DFT results

compound & symmetry & system & theory & remark & highest Γ-point phonon frequency [1/cm] \\
\hline
NbSe$_{6}$SnTa & P3m1 & - & rVV10 & without LO-TO splitting & 268 \\
ordered Hg$_{0.2}$Zn$_{0.8}$S$_{0.2}$Te$_{0.8}$ & I$\bar{4}$ & - & PBE0-1/3 & without LO-TO splitting & 280 \\
CuInSSe & I2$_{1}$2$_{1}$2$_{1}$ & - & SevenNet-0 (machine-learned potential) & without LO-TO splitting & 264 \\
CaSnS3 & R-3c & - & SevenNet-0 (machine-learned potential) & without LO-TO splitting & 327 \\
AuInSn & P4$_{2}$/mmc & - & PET-OMAD-S (machine-learned potential) & without LO-TO splitting & 142 \\
Si2SnGe & Cc & -1% uniaxial strain along [001] & SevenNet-0 (machine-learned potential) & without LO-TO splitting & 435 \\
GaIn$_{2}$PSb$_{2}$ & P$\bar{4}$m2 & constrained to the In$_{2}$GaAsSb$_{2}$ lattice & DFT-r2SCAN & without LO-TO splitting & 289 \\
Cu$_{2}$GaIr & P4/mmm & - & DFT-PBEsol & without LO-TO splitting & 240 \\
Pt$_{5}$Ta & Cmmm & at 4 GPa & DFT-r2SCAN & without LO-TO splitting & 185 \\
AsIn$_{4}$NP$_{2}$ & Pmm2 & - & GFN1-xTB (tight binding) & without LO-TO splitting & 381 \\
Mo$_{2}$N & R$\bar{3}$m & at 2 GPa & DFT-PBEsol & without LO-TO splitting & 641 \\
Mg$_{2}$O$_{7}$Sb$_{2}$ & C2/m & - & DFT-r2SCAN & without LO-TO splitting & 947 \\
CoPS & Pmn2$_{1}$ & -1% uniaxial strain parallel to [100] & DFT-PBEsol & without LO-TO splitting & 465 \\
ordered Sn$_{0.125}$Ge$_{0.75}$Si$_{0.125}$ & I$\bar{4}$ & under biaxial strain of +2% in the (001) plane & SevenNet-0 (machine-learned potential) & without LO-TO splitting & 294 \\
L12 PtPd3 & Pm-3m & - & optB86b-vdW & without LO-TO splitting & 219 \\
FrRbK2OI2 & I4mm & - & DFT-r2SCAN & without LO-TO splitting & 269 \\
ordered SrZn$_{0.5}$Cd$_{1.5}$GaSi & C2 & - & PET-OMat-S (machine-learned potential) & without LO-TO splitting & 299 \\
AsCuMn & P4/nmm & under biaxial strain of -1% in the (001) plane & DFT-PBEsol & not the ground state; without LO-TO splitting & 257 \\
CaGe$_{2}$PtSi & I4mm & - & PET-OMat-S (machine-learned potential) & without LO-TO splitting & 380 \\
ordered Ba$_{0.5}$Sr$_{0.5}$CuSF & P4mm & applied [110]–[001] shear of +1.2% & r²SCAN+D4 & without LO-TO splitting & 314 \\
AuBi & Cmcm & - & vdW-DF & without LO-TO splitting & 138 \\
AsGa$_{3}$InN$_{3}$ & Cm & - & GFN1-xTB (tight binding) & without LO-TO splitting & 458 \\
CaY2GeO6 & R-3 & - & PET-OMat-S (machine-learned potential) & without LO-TO splitting & 634 \\
tetragonal PtS & - & at 6 GPa & DFT-PBEsol & without LO-TO splitting & 500 \\